First-principles data

Ir (Fm-3m), randomly placed Pt atoms on Ir sites, 25.0 defects per 100 lattice sites; PBEsol; minimum Pt–Pt nearest-neighbor distance 2.71 angstrom; minimum interatomic distance r_min for Pt-Ir pairs 2.67 angstrom; minimum Ir–Ir nearest-neighbor distance 2.65 angstrom